Formula  System  Theory  Remark  Result
a free-standing (111) film of 2 cation layers cut from monoclinic (P21/c) ZrO2  bare  HSE06 on r2SCAN+rVV10 geometries  this method missed its lab check; the k-mesh can miss a band edge  ionisation energy (from the bulk band edge, mean of both faces) 7.90 eV
vacuum-separated Hf0.5Zr0.5O2 (110) slab containing 8 cation planes and constructed from the non-centrosymmetric orthorhombic structure (space group Pca2_1)  polar axis: c, ordering: alternate Hf and Zr planes, adsorbate loading per face: 2 H2O per 37 Å²  one-shot HSE06 on r2SCAN+rVV10 orbitals and geometries  not checked against measurements; sensitive to the arrangement of H; the k-mesh can miss a band edge  ionisation energy (face with the higher vacuum level) 7.60 eV; ionisation energy (face with the lower vacuum level) 7.48 eV; electron affinity (face with the higher vacuum level) 1.65 eV; electron affinity (face with the lower vacuum level) 1.53 eV; theoretical band gap (counting any surface states) 5.95 eV
vacuum-separated HfO2 (101) slab containing 8 cation planes and constructed from the non-centrosymmetric orthorhombic structure (space group Pca2_1)  slab at -1.5% equibiaxial strain, polar axis along [001], coverage of 1 OH⁻ (positive face) and 1 H⁺ (negative face) per 35 Å²  one-shot HSE06 on r2SCAN+rVV10 orbitals and geometries  this method missed its lab check; sensitive to the arrangement of H; the k-mesh can miss a band edge  ionisation energy (from the bulk band edge, polarization's positive face) 7.14 eV; ionisation energy (from the bulk band edge, polarization's negative face) 7.02 eV